In₃Al₄As₃Sb₄ (space group R3m, No. 160) / DFT-PBE / formation energy per atom: -0.21 eV/atom
Ba2ZrSnO6 (space group Fm-3m), +3.6% shear strain between [001] and [110] / SevenNet-l3i5 (machine-learned potential) / E(ε) − E(0): 5.137 meV/atom / shear component of the stress tensor: 3.052 GPa